DFT results

Compound & Space group & Case & Theory & Remark & Result & experiment \\
\hline
La2Ir4GaSi3 & P-4m2 & neutral Ir vacancy (site 2 of 3), 30-atom cell, from the pure elements & hybrid DFT (HSE06) & doubtful: it includes the strain energy of another functional's geometry & ΔE$_{f}$ 2.86 eV & - \\
CuInSn$_{2}$ & P4/mmm, #123 & $\mathrm{Sn_{Cu}}^{0}$ center, 32-atom cell, μ$_{i}$ = μ$_{i}$(pure element) & MACE-MPA-0 (machine-learned potential) & - & ΔE$_{f}$ 0.64 eV & - \\
Nb5Mo4 & P-3m1 & - & PET-MAD-S 1.6 (machine-learned potential) & - & lowest zone-center optical phonon frequency (negative if imaginary) 107.5 cm^-1 & - \\
ZrSiO4 & I41/amd & - & HSE06+BSE & - & lowest direct exciton binding energy 0.915 eV; spectral position of the lowest-energy bright exciton 5.876 eV; refractive index at 589 nm including excitonic effects 2.034 & refractive index 1.926 (zircon, at 589 nm, natural mineral) \\
Ta$_{15}$BiGa$_{8}$C$_{8}$ & P3m1, #156 & - & DFT (PBEsol) & - & density of states within about 0.4 eV of the Fermi energy 0.361 states/eV per atom & - \\
Rh$_{2}$ZnGe & Fm$\bar{3}$m, #225 & - & DFT (r2SCAN) & - & cell length a 5.996 Å; density 10.60 g/cm3; mean NN distance 2.596 Å; shortest interatomic distance d$_{min}$ 2.596 Å & - \\
Au$_{5}$Ag & P$\bar{6}$m2, #187 & - & DFT (PBEsol) & doubtful & density of states within about 0.4 eV of the Fermi energy 0.330 states/eV per atom & - \\
rhombohedral BiFeO3 & R3c & Ga substituting for Fe, 1 in 8 & hybrid DFT (HSE06) & - & calculated largest gap near E$_{F}$ 3.289 eV; calculated E$_{LUMO}$ − E$_{HOMO}$ 3.289 eV; total spin magnetic moment of the cell 5 μ_B; maximum local spin moment 4.142 μ_B & - \\
alpha-RbN$_{3}$ & - & $\mathrm{Na_{Rb}}$ center, sublattice concentration 1/8 & hybrid DFT (HSE06) & - & calculated largest gap near E$_{F}$ 5.444 eV; calculated E$_{LUMO}$ − E$_{HOMO}$ 5.444 eV & - \\
Ru$_{2}$Al$_{3}$ & I4/mmm, #139 & $\mathrm{As_{Al}}$ center (next to 6 Al and 8 Ru), x_As = 3.7% & DFT (PBEsol) & - & density of states within about 0.4 eV of the Fermi energy 0.299 states/eV per atom & - \\
bct Sn & I4/mmm, #139 & (001) slab, slab thickness = 11.8 Å & DFT (r2SCAN) & - & work function 4.20 eV & Sn (I41/amd): work function 4.4 eV (W0 in W = W0 + alpha T, extrapolated to 0 K, thermionic emission) \\
Mo$_{3}$Se$_{4}$ & R$\bar{3}$, #148 & $\mathrm{Cu_{Mo}}$ center, sublattice concentration 1/12 & DFT (PBEsol) & - & calculated E$_{LUMO}$ − E$_{HOMO}$ 0.000 eV & - \\
Hf2Cr3Mn & R-3m & Zr substituting for Hf, 1 in 8 & r²SCAN-L & - & density of states within about 0.4 eV of the Fermi energy 0.828 states/eV per atom & - \\
Rh3Pt12Cu & P4/mmm & Fe substituting for Pt (site 3 of 5), 4.17% Fe & PBEsol+DMFT & - & largest persistent d-electron local moment in the paramagnet 2.600 μ_B; largest instantaneous d-shell moment m$_{inst}$ 2.773 μ_B & - \\
CaGa$_{4}$O$_{7}$ & C2/c, #15 & $\mathrm{W_{Ca}}$ center, sublattice concentration 1/4 & DFT (PBEsol) & - & substitution energy 8.34 eV & - \\
In$_{2}$Ga$_{4}$P$_{3}$Sb$_{3}$ & P3m1, #156 & $\mathrm{Sb_{In}}^{0}$ center (next to 3 P and 1 Sb), supercell size: 48 atoms & DFT (r2SCAN) & - & calculated E$_{LUMO}$ − E$_{HOMO}$ 0.000 eV & - \\
CuBiS$_{2}$ & Fdd2, #43 & - & DFT (r2SCAN) & - & calculated minimum direct energy gap 0.867 eV & CuBiS2 (Pnma): band gap 1.65 eV \\
MgCd$_{2}$Cl$_{6}$ & C2/m, #12 & nanosheet, 3 monolayers & r²SCAN+D4 & - & electron affinity (EA) 3.72 eV & - \\
FeIr2 & C2/m & (100) surface, 4.7 Å film & HSE12s & not the ground state & calculated band-gap energy 0.00 eV & - \\
MgSc$_{2}$SnO$_{6}$ & - & film, in (10$\bar{1}$0) orientation,, film thickness ~9 Å, plane indexed on the ordered lattice, In replacing the outermost Sc atoms & DFT (r2SCAN) & - & calculated minimum direct energy gap 1.401 eV & - \\
β-W-type Nb$_{3}$In & - & $\mathrm{Au_{Nb}}$ center, sublattice concentration 1/24 & DFT (PBEsol) & - & substitution energy -0.49 eV & - \\
Ba$_{2}$La$_{4}$Sb$_{3}$O$_{2}$ & I4/mmm, #139 & (101) slab, slab thickness = 14.5 Å & hybrid DFT (HSE06) & - & work function 2.47 eV & - \\
YCuAl & P31m, #157 & $\mathrm{Pb_{Al}}$ center, sublattice concentration 1/9 & r²SCAN+SOC & - & substitution energy 0.28 eV & - \\
Mg$_{3}$CdZn$_{3}$O$_{7}$ & Cm, #8 & $\mathrm{V_{O}}^{0}$ center (site 4 of 7), 28-atom cell, μ$_{i}$ = μ$_{i}$(pure element) & hybrid DFT (HSE06) & doubtful: it includes the strain energy of another functional's geometry & ΔE$_{f}$ 3.21 eV & - \\